Simulation summary

With DFT-PBEsol, we obtain for C at the grain boundary of a Σ3 (110) twist bicrystal of bcc W (1.17 solute atoms per nm²) (remark: the same calculation in r2SCAN missed its lab check) a segregation energy from its most stable site in bulk W (negative if bound) (most stable site) of -1.57 eV.